Simulation summary

* CaHfO3 (Cmcm): r2SCAN nearest-neighbour bond length d(Hf–O) 2.07 Å, nearest-neighbour bond length d(Ca–O) 2.32 Å
* Rb2Eu(CO3)2 (R-3m): r2SCAN effective hole mass parallel to the ab plane 44 mₑ